[DFT-r2SCAN] MnTi3N4 (space group R-3m): computed energy gap = 0.00 eV
[r²SCAN+U] Mn₃O₄Zn (space group P6₃mc, No. 186): computed energy gap = 1.06 eV
[DFT-HSE06] PdBr2 (space group C2/m): computed energy gap = 1.68 eV
[DFT-HSE06] LuO₆TaZr (space group Cm, No. 8): computed energy gap = 5.05 eV
[DFT-r2SCAN] Mn₂Pt₂SbTe (space group P4̄m2, No. 115): computed energy gap = 0.00 eV
[DFT-HSE06] AgBI₄ (space group I4̄, No. 82): computed energy gap = 3.83 eV
[DFT-HSE06] BiLuO₆W (space group P2₁, No. 4): computed energy gap = 3.46 eV
[DFT-r2SCAN] AlCoMn₂ (space group F4̄3m, No. 216): computed energy gap = 0.00 eV
[DFT-r2SCAN] ordered LiBa₀.₅Sr₀.₅H₃ (space group Fm3̄m, No. 225): computed energy gap = 2.70 eV
[DFT-HSE06] Ba₂Bi₂Ca (space group Cmc2₁, No. 36): computed energy gap = 1.36 eV
[DFT-HSE06] Bi₆Ca₃Cl₈Te₂ (space group R3̄m, No. 166): computed energy gap = 1.81 eV
[DFT-r2SCAN] AlIr₂Lu₆ (space group Immm, No. 71): computed energy gap = 0.00 eV
[vdW-DF-cx] Ag2CuNbSe4 (space group I-4): computed energy gap = 0.34 eV
[r²SCAN+U] F₁₁Mn₆O (space group Amm2, No. 38): computed energy gap = 0.14 eV
[DFT-PBE] MnO₄U (space group Imma, No. 74): computed energy gap = 0.00 eV
[DFT-HSE06] As₂AuK₅ (space group P6₃/mmc, No. 194): computed energy gap = 1.00 eV
[r²SCAN+rVV10] I₂OPb₂ (space group P2₁/m, No. 11): computed energy gap = 1.26 eV
[DD-r²SCANH with spin-orbit coupling] AgZnF3 (space group Pm-3m): computed energy gap = 6.04 eV
[DFT-HSE06] Cs₂InO₅Pa (space group Imma, No. 74): computed energy gap = 3.59 eV
[DFT-HSE06] AlBeNO (space group Pca2₁, No. 29): computed energy gap = 6.35 eV
[DFT-HSE06] CaCl₅CsZn (space group P1̄, No. 2): computed energy gap = 6.21 eV
[DFT-HSE06] Sr3SnSe4 (space group Cmc21): computed energy gap = 1.24 eV
[DFT-r2SCAN] orthorhombic perovskite FeO₃Tm (remark: 4f levels left out): computed energy gap = 1.65 eV
[r²SCAN+rVV10] CEuO₃ (space group R3m, No. 160): computed energy gap = 0.73 eV